DFT results

formula & space group & case & method & remark & result & measured \\
\hline
WMoRu5Cu & Amm2 & on the lattice of WMoRu5Ag & HSE06 & - & near-Fermi-level density of states (DOS, window half-width ≈ 0.2 eV) 0.562 states/eV per atom & - \\
KMgAgTe2 & I-4m2 & - & PBEsol+SOC & doubtful: it includes the strain energy of another functional's geometry & heat of formation -0.72 eV atom⁻¹ & - \\
Al1 Bi1 Nb6 & Pm-3 & lattice parameters set to Nb₆InBi values & HSE06 & - & near-Fermi-level density of states (DOS, window half-width ≈ 0.2 eV) 1.017 states/eV per atom & - \\
Ca2 Ir1 Ni1 & R3m & - & r²SCAN+rVV10 & - & near-Fermi-level density of states (DOS, window half-width ≈ 0.2 eV) 0.899 states/eV per atom; mean carrier speed at the Fermi energy 2.687 10⁵ m/s; electron spin polarization in an energy window around EF -51.87 %; largest local magnetic moment (spin contribution) 0.242 Bohr magnetons & - \\
Al6 Cu1 La1 & P4/mmm & - & r2SCAN & - & volume 19.2 A^3/atom & - \\
Al6 As1 N2 P3 & P3m1 & - & PET-MAD-S 1.6 (machine-learned potential) & - & stiffness matrix element C44 50.41 GPa; Hill-averaged Poisson ratio 0.273; Vickers hardness HV from an empirical formula 7.862 GPa; polycrystalline longitudinal elastic wave velocity vl 7.604 km s⁻¹; transverse wave speed cT in a polycrystalline solid 4.252 km s⁻¹; elastic-constant Debye temperature TD 546.0 K & - \\
Ca3 S5 Se1 Zn3 & P3m1 & - & r²SCAN+D3(BJ) & - & directional harmonic mean hole mass ⟨1/mh*⟩⁻¹ 0.475 m_e & - \\
Ag1 Ba1 Si1 & P6₃/mmc & lattice parameters set to BaCuSi values & PBEsol & - & ρph(300 K) in the ab plane 27.42 μΩ cm; c-axis resistivity due to electron-phonon scattering at 300 K 158.5 μΩ cm; e-ph coupling constant 0.670; electronic MFP λe (T = 300 K) 3.930 nm & - \\
B4 V1 W1 & Immm & - & r2SCAN & - & heat of formation -0.43 eV atom⁻¹ & - \\
NaAgF6 & R-3 & +1% uniaxial strain along [1-100] & r2SCAN & - & static εr 4.1 & - \\
Hf1 Nb1 P2 & R3m & - & PBEsol & - & near-Fermi-level density of states (DOS, window half-width ≈ 0.2 eV) 0.551 states/eV per atom; mean carrier speed at the Fermi energy 4.206 10⁵ m/s; Hill shear modulus 83.12 GPa; Young's modulus E in the Hill approximation 214.5 GPa; stiffness matrix element C11 258.5 GPa; stiffness matrix element C12 90.89 GPa & - \\
Nb2 Pd3 & Immm & uniaxial [010] strain of -3% & PBEsol & - & near-Fermi-level density of states (DOS, window half-width ≈ 0.2 eV) 0.714 states/eV per atom; strain energy Es 7.645 meV per atom; tension-positive uniaxial stress -5.272 GPa & - \\
Al2 As3 Ga1 & P3m1 & -1% isotropic strain within the (10-10) plane & GFN1-xTB (tight binding) & - & strain energy Es 1.579 meV per atom; mean biaxial stress (tension positive) -1.140 GPa & - \\
Ca2 In1 Ni1 & P4/mmm & - & PBEsol & - & volume 23.0 A^3/atom & - \\
Al3 As2 In1 N2 & P3m1 & -0.5% isotropic strain within the (11-20) plane & HSE06 & - & near-Fermi-level density of states (DOS, window half-width ≈ 0.2 eV) 0.047 states/eV per atom & - \\
ordered Li₃Sb₀.₅As₀.₅ & P4/mmm & superlattice period 1 + 1 & PET-OMAD-S (machine-learned potential) & - & bulk modulus B0 35 GPa & - \\
Ag3 P1 Y1 & P4mm & - & PBEsol & - & near-Fermi-level density of states (DOS, window half-width ≈ 0.4 eV) 0.365 states/eV per atom; ω_max(Γ) of the simulation cell 302.6 cm⁻¹ & - \\
As1 B2 P1 & P-4m2 & uniaxial [100] strain of -3.6% & PBEsol on HSE06 bands + spin-orbit coupling & doubtful & mean mobility of electrons over crystal directions at 300 K 848.1 cm2/V·s; μe along the stress axis at 300 K 571.7 cm2/V·s; electron mobility μe at 300 K averaged over directions normal to the stress axis 986.4 cm2/V·s; hole mobility at 300 K averaged over x, y and z 3141 cm2/V·s; longitudinal hole mobility μh (along the stress, T = 300 K) 5691 cm2/V·s; mean hole mobility transverse to the applied stress at 300 K 1867 cm2/V·s & - \\
Al2 Cr1 Ga2 & Fmmm & - & r2SCAN & - & average bond length from Al to its 2 closest atoms 2.446 Å & - \\
Cu4 K1 Nb2 S8 Tl1 & Pm & - & HSE06 & without LO-TO splitting & highest phonon wavenumber at q = 0 (without LO–TO splitting) 456 cm⁻¹ & - \\
MnRh & Pm-3m & +0.8% biaxial strain in the (110) plane & SCAN+rVV10 & - & near-Fermi-level density of states (DOS, window half-width ≈ 0.2 eV) 0.808 states/eV per atom; mean carrier speed at the Fermi energy 4.078 10⁵ m/s; electron spin polarization in an energy window around EF 70.94 %; largest local magnetic moment (spin contribution) 3.711 Bohr magnetons; strain energy Es 3.278 meV per atom; mean biaxial stress (tension positive) 3.185 GPa & unstrained MnRh (tetragonal CuAu (L1_0) type, P4/mmm): ordered moment 2.3 μB (for Mn, 77 K, neutron diffraction) \\
ordered HfTe₀.₇₅Se₀.₂₅ & I4mm & - & HSE06+D3(BJ) & doubtful: it relaxed to a cell whose proportions differ from the given one's by over 8% & computed band-gap energy 0.00 eV & - \\
Mo1 Re2 S5 Se1 & Cm & - & PET-OMAD-S+D3(BJ) (machine-learned potential) & - & volume 16.7 A^3/atom & - \\
ordered CuS₀.₅Te₀.₅ & P-4m2 & - & PBEsol+DMFT & - & computed band-gap energy 0.00 eV & - \\